Simulation summary

rev-vdW-DF2 on r²SCAN+rVV10 geometries gives the reaction Si-CH3 + HBr → Si-Br + CH4 of one molecule with one Si-CH3 bond in amorphous porous organosilicate (SiCOH) with a 2:3 molar ratio of methyl groups to silicon (Si27C18O45H54 structural model) (a single typical 1.84 Å bond between the attacked Si (bound to 3 O, 1 C) and the leaving C (bound to 3 H, 1 Si, angles to the bond 110°, 110°, 112°)) (remark: barely checked against measurements; the glass is a bond-switching model; probably about 0.2 eV too low, to judge by coupled cluster on molecules) an energy of the activated complex relative to the free gas and the bare glass of 1.60 eV and a barrier to reaction from the molecule's energetically most favourable state beside the bond of 1.91 eV.

r²SCAN on HSE06 geometries predicts that the Si(Hf)–W(Hf) pair in baddeleyite-type hafnium(IV) oxide (charge +1, spin 1/2, about C1 symmetry, nucleus: O with 1 W at 2.00 Å and 2 Hf at 2.07 to 2.15 Å, 2.0 Å from the atom with the most spin) has an e²qQ/h for ¹⁷O of -2.89 MHz and a net spin within the atom's Voronoi cell of 0.042 electrons.

DFT-PBEsol gives H diffusion along the coincidence interface of Ru(0001) with O-terminated α-quartz SiO2(0001) (13:4 surface unit cells, twist angle 13.9°, in-plane strain in SiO2 of -0.9% and -0.9%) (remark: the same calculation in r2SCAN missed its lab check; an idealized interface) a substitutional hydrogen energy relative to the most stable hydrogen state there of 1.21 eV.

HSE06-D3(BJ)//r²SCAN+rVV10 gives the reaction AlCH3(g) → AlCH3* (adsorption of a growth species) on H-covered InN(0001)-(2×2) surface with N adatoms (periodic surface cell, 1.30 nm²) (remark: not checked against measurements; a bond of the slab itself opens) an adsorption energy E_ads (negative if bound) of -3.62 eV.

HSE06 on r²SCAN+rVV10 geometries predicts that aluminum and vanadium co-doped HfO2, monoclinic P21/c polymorph, 6.25% and 6.25% of cation sites respectively (σ = 0, single SQS configuration, Hf28Al2V2O64) (remark: not checked against measurements) has a computed energy band gap (counting any defect levels) of 3.27 eV.

PBEsol + defect scattering theory predicts that the N(i)–V(Al) pair in cubic YAl2 (Fd-3m) (remark: not checked against measurements) has a residual resistivity per atomic percent in the dilute limit of 53.9 μΩ cm per at.%.

PBEsol ΔSCF on r²SCAN geometries gives the Mg(Ti)–Y(Ti) pair in anatase titanium(IV) oxide (charge -1, atom: Y with 6 O at 2.12 to 2.27 Å, part of the defect) (remark: such values missed their lab check, which had only other elements) an Y 3d XPS chemical shift vs. Y on the Ti site (q = -1) of 0.71 eV.

transition-state theory on rev-vdW-DF2//r²SCAN+rVV10 predicts that the etch step *RuO2 + *O → RuO3(g) (the Ru is an adatom, and takes O from the terrace) on Ru(10-10) with 1.1 O per nm² on its terrace (0.92 nm² cell) (remark: not checked against measurements; a higher saddle may lie on the way; its electronic state is in doubt; r2SCAN+rVV10's magnetism here may be an artefact; the products lie above the transition state; the saddle may be that of another motion) has a log10 of the rate constant for crossing the barrier (in s⁻¹) at 25 °C of 1.9, a log10 of the rate constant for crossing the barrier (in s⁻¹) at 250 °C of 6.6 and a log10 of the rate constant for crossing the barrier (in s⁻¹) at 600 °C of 9.1.